First-principles data

We ran HISS on a Si dangling bond (backed by three Si, a centre of the Pb family) with added Cl near the interface of Si(001)/Si4O5N2 system (distance from interface 1 into the Si: 0.9 Å) (remark: one site in one model; shallow levels aren't counted; a lower structure may be missing) and found that its equilibrium charge state for any Fermi level position in the Si gap is 0.00 e.
When an O dangling bond (backed by one Si) near the interface of SiO2 on Si(001) (4.0 Å into the amorphous SiO2 from interface 1) is calculated with TASK (remark: one site in one model; shallow levels aren't counted; a metastable neutral radical may be missing), the equilibrium charge state for any Fermi level position in the Si gap is -1 e.
When a Si dangling bond (backed by two Si and one O) with B in place of the Si near the interface of HfO2/SiO2 on Si(001) (0.6 Å into the Si from interface 1, the upper (001) face of Si against SiO2) is calculated with TASK (remark: one site in one model; shallow levels aren't counted), the equilibrium charge state for any Fermi level position in the Si gap is 0.00 e.